compound & case & theory & remark & result \\
\hline
bilayer of MoSiGeN4 (N-Si-N-Mo-N-Ge-N from the bottom) sliding from AbBcBbA BaAcAaB to AbBcBbA CbBaBbC stacking & stacking sequence read from the bottom up, capital letters denote anions & optB86b-vdW & not checked against measurements & unit-cell parameter frozen at the single-layer value 2.953 Å; change in the electrostatic potential offset (upper vacuum plateau minus lower) 95.5 mV; switchable out-of-plane polarization P_2D (half the absolute change in dipole per area) 0.423 pC/m; peak interlayer shear stress (out of AbBcBbA BaAcAaB stacking) 1113 MPa \\
a 6-layer stack of WSe2 in AbA BcB CaC BcB CaC BcB stacking & sites lettered from the bottom, anions in capitals & rev-vdW-DF2 & not checked against measurements & unit-cell parameter frozen at the single-layer value 3.299 Å; electrostatic potential of the top vacuum region relative to the bottom one -53.6 mV; vertical 2D polarization (up is positive) -0.475 pC/m \\